Calculated properties

Calculations on bis(tert-butylimido)bis(dimethylamido)molybdenum adsorbed on SiOCH model surface of methylated a-SiO2 (2.8 Si-CH3/nm², 1.4 OH/nm²) (1.45 nm² cell) with transition-state theory on rev-vdW-DF2//r²SCAN+rVV10 (remark: not checked against measurements; one patch of a glass that a learned potential made; the slab may have a lower form) yield an Arrhenius E_des for intact molecular desorption at 250 °C of 0.87 eV, a log10 of the rate constant for non-dissociative desorption in s⁻¹ at 150 °C of 9.8 and a log10 of the rate constant for non-dissociative desorption in s⁻¹ at 250 °C of 11.8.